First-principles data

Task: estimate the r2SCAN+U+rVV10 result for tetragonal Pb2FeO3Br in P4/nmm.
Answer: site magnetic moment (max.) 3.80 Bohr magnetons, net magnetization 0.00 T and magnetic energy difference ΔE = E_other − EFM (lowest-energy other order) -173.4 meV per magnetic atom